Computed values

r²SCAN run on Sr4PtBi2 (No. 122) finished: calculated direct band gap = 0.84 eV
a photodiode's simulation (drift-diffusion, with HSE06's gap and AMSET on r²SCAN's bands) run on NaLiZn4In2Te8 (No. 6) finished: photodetector bandwidth = 32.17 GHz, bandwidth × quantum efficiency = 31.54 GHz, saturation current density J_sat = 6093.7 A/cm², QE at 470 nm = 98 %
HSE06 with spin-orbit coupling run on SrSbSe2F (P4/nmm) finished: signed inversion gap at the HSE06 level (positive if normal, negative if inverted) = 4.18 eV, HSE06 band gap including spin–orbit coupling = 0.02 eV, HSE06 topologically non-trivial gap = 0.00 eV
strained cells' levels (r²SCAN, without spin-orbit coupling) run on stannite Cu2HgSiTe4 (No. 121), temperature: 600, bands: hse06, carriers: electrons, doping: 19 finished: electron deformation potential = 4.4 eV
r²SCAN run on CsMgH3 (No. 194) finished: κ_lat along the a axis at room temperature from the phonon Boltzmann equation in r2SCAN = 3.16 W/m-K, b-axis lattice thermal conductivity at room temperature from the Boltzmann transport equation with r2SCAN = 3.16 W/m-K, c-axis phonon thermal conductivity κph at room temperature (Boltzmann transport equation, r²SCAN meta-GGA) = 2.65 W/m-K, MFP below which phonons contribute 50% of κ_lat at room temperature (r²SCAN, BTE) = 56.2 nm, Tr(κL)/3 of the isotopically pure material at room temperature (BTE, r2SCAN functional) = 3.05 W/m-K, relative weight of four-phonon processes in the scattering of heat-conducting phonons at room temperature (r2SCAN Boltzmann transport) = 12.0 %
QSGW run on Be2VN3 (Cc) finished: smallest direct gap from quasiparticle self-consistent GW = 3.35 eV
r²SCAN run on Ti4Nb2GaAlH2 (C2) finished: V/N = 13.8 Å^3/atom
r²SCAN run on ThPtSi3 (1 1 2) (No. 107) finished: surface energy γ = 1.10 J/m²
r²SCAN+rVV10 run on Ba5Zr2Ti2NbN10 (No. 75), wavelength: 1550, thickness: 10 finished: polarization-dependent reflectance difference (1550 nm) = 51 points
HSE run on chalcopyrite MgSnSb2 finished: formation enthalpy = -0.21 eV atom⁻¹
r²SCAN run on SrMgZnSb2 (No. 156) finished: shear modulus = 27 GPa, Young's modulus = 68 GPa
r²SCAN+rVV10 run on Si4TeS2 (No. 31) finished: net magnetic moment μ = 0.00 Bohr magnetons per atom
r²SCAN run on NbBe2C2 (No. 194) finished: incompressibility = 251 GPa
r²SCAN+U run on Mg30CoTiO32 (No. 123) finished: formation enthalpy = -2.98 eV atom⁻¹
r²SCAN run on CuMgS2 (R3m) finished: formation enthalpy = -0.85 eV atom⁻¹
r²SCAN+rVV10 run on AgAuSe2 (No. 12) finished: D_calc = 8.93 g/cm³, E_coh = 3.10 eV atom⁻¹, electronic density of states at the Fermi level N(EF) = 0.287 per eV per atom